Calculated properties

Au<sub>2</sub>In<sub>3</sub>Al intermetallic (space group P-4m2, no. 115)
functional: r²SCAN
electrons per atom (filled shells, Al 3p): 2.1
band centre from the Fermi level (filled shells, Al 3p): -3.68 eV